DFT results

Within rev-vdW-DF2, Br2 Ga1 I1 [No. 12] (under 2 GPa pressure) is found to have a calculated band gap of 2.3 eV.
Within DFT-HSE06, Sr4Cu4TeSSe4 [P-1] is found to have a calculated band gap of 2.0 eV.
Within DFT-HSE06, BaAg$_2$AlTe$_4$ (barium silver aluminum telluride) [No. 121] is found to have a calculated band gap of 0.0 eV.
Within DFT-HSE06, the Ta-V-Nb compound TaV$_5$Nb [No. 2] (under 20 GPa pressure) is found to have a calculated band gap of 0.0 eV.
Ba1 Ge1 In4 Si2 [No. 123] was studied in DFT-HSE06, where its calculated band gap equals 0.0 eV.
Within HSE06+D3, ordered Hf$_{0.8}$Ti$_{0.2}$S$_{0.2}$Se$_{1.8}$ [No. 8] is found to have a calculated band gap of 0.9 eV.
Within AM05, the Pd-In compound Pd$_3$In [No. 225] (cell parameters taken from Pd$_3$Al) is found to have a calculated band gap of 0.0 eV.
Within DFT-HSE06, the La-Au compound LaAu [No. 194] (cell parameters taken from LaPt) is found to have a calculated band gap of 0.0 eV.